Simulation summary

crystal, symmetry, functional, result
KCdPuBr6, P-31c, r2SCAN+rVV10, Pu spin moment magnitude (with SOC) 4.64 μB; total m_s (with SOC) 4.86 μB per formula unit
LaFeCo2, #166, r2SCAN, bandwidth of hyperbolic dispersion 0.00 eV; mean imaginary dielectric constant ε₂ due to interband transitions at wavelengths of 800 to 2500 nm 38